{"formula": "La2PdPtGe2N2", "sg": "No. 115", "case": "under uniaxial strain of +1.6% in the [110] direction", "xc": "GGA-PBEsol", "computed VBM–CBM gap [eV]": 0.00}
{"formula": "Cr2PdSe6", "sg": "No. 162", "case": "at a pressure of 2 GPa", "xc": "PBEsol+SOC", "computed VBM–CBM gap [eV]": 0.00}